Computed values

When the sodium-gold pair (Na(i)–Au(Si)) in Si (charge -1, spin 1/2, about C1 symmetry, nucleus: Na with 9 Si at 2.52 to 2.78 Å and 1 Au at 2.57 Å, part of the defect, 2.77 Å from the atom with the most spin) is calculated with r²SCAN on HSE06 geometries, the quadrupole coupling eQVzz/h of ²³Na is -3.02 MHz and the net spin on the atom (in its Voronoi cell) is 0.014 electrons. We ran r²SCAN on HSE06 geometries on C on Si's site next to interstitial Na in α-quartz SiO2 [P3221] (charge 0, spin 1/2, about C1 symmetry, nucleus: Na with 6 O at 2.10 to 2.77 Å, part of the defect, 2.91 Å from the atom with the most spin) and found that its quadrupole coupling eQVzz/h of ²³Na is -6.41 MHz and its net spin on the atom (in its Voronoi cell) is 0.005 electrons.